Calculated properties

Within rev-vdW-DF2, the band of the torsion of CH3 bonded to C (mixed with the Hf-N stretch of N bonded to two C and Hf; one mode per cell) at the reacting site after the step (O)2Hf(NEtMe)2* + H2O → (O)2Hf(NEtMe)(OH)* + HNEtMe (earlier: Hf(NEtMe)4 binds at O-H and loses NEtMe as HNEtMe, then the grafted group loses NEtMe as HNEtMe to another O-H) on amorphous SiO2 with 4.1 OH per nm² (1.5 nm² cell) (remark: not checked against measurements; one small patch, and a learned potential made the glass; the product may have lower forms) is found to have an integrated IR absorption intensity per cell, polarised along the surface normal of 0.1 km/mol.